Calculated properties

| Formula | System | Functional | Remark | Result |
|---|---|---|---|---|
| thermal (plasma-free) ALD of Mo on Mo(111), MoCl$_{5}$ + H$_{2}$O chemistry | doses: 10 Pa for 2 s then 100 Pa for 10 s, with 5 s purges | a mean-field microkinetic model on r2SCAN+rVV10//rev-vdW-DF2 (worse than guessing on published processes) | this model missed its lab check; saturation is unsure, as dense layers rebuild the surface; no growth of Mo, with solid MoO2 favoured; that may be false, as this functional puts deposition too far uphill | net Mo loading per cycle at T = 200 °C 0.00 atoms/nm² |
| thermal ALD of Mo2N by sequential MoF5 and then (CH3)2NNH2 exposures on Mo/N-terminated β-phase Mo2N(001) | doses: 10 Pa for 2 s then 100 Pa for 10 s, with 5 s purges | a mean-field microkinetic model on optB88-vdW//rev-vdW-DF2 (worse than guessing on published processes) | this model missed its lab check; the model lacks some of a nitride's states, so a lack of growth may be false; growth from the precursor alone may be false; no growth of Mo2N; that may be false, as this functional puts deposition too far uphill; the outcome rests on a by-product's vapour pressure, which is very unsure | net Mo loading per cycle at T = 200 °C 0.00 atoms/nm²; net N loading per cycle at T = 200 °C 0.00 atoms/nm² |
| thermal ALD of MoSi2 on Si-terminated hexagonal MoSi2(10-11) from MoH2Cp2, then Si3H8 | doses: 10 Pa for 2 s then 100 Pa for 10 s, with 5 s purges | a mean-field microkinetic model on r2SCAN+rVV10//rev-vdW-DF2 (worse than guessing on published processes) | this model missed its lab check; growth from the precursor alone may be false; the model has no sink for the precursor's carbon, so any that stays limits growth; saturation is unsure, as dense layers rebuild the surface; no growth of MoSi2, with solid C favoured; that may be false, as this functional puts deposition too far uphill | net Mo loading per cycle at T = 300 °C 0.00 atoms/nm²; net Si loading per cycle at T = 300 °C 0.00 atoms/nm² |
| thermal ALD of Mo5Si3 on Si-terminated Mo5Si3(110) from Mo(N(CH3)2)4, then SiHCl3, then H2 | doses: 10 Pa for 2 s then 100 Pa for 10 s then 100 Pa for 10 s, with 5 s purges | a mean-field microkinetic model on optB88-vdW//rev-vdW-DF2 (worse than guessing on published processes) | this model missed its lab check; growth from the precursor alone may be false; the model has no sink for the precursor's carbon, so any that stays limits growth; some by-products' volatility is assumed; no growth of Mo5Si3, with solid C favoured; that may be false, as this functional puts deposition too far uphill | net Mo loading per cycle at T = 100 °C 0.00 atoms/nm²; net Si loading per cycle at T = 100 °C 0.00 atoms/nm² |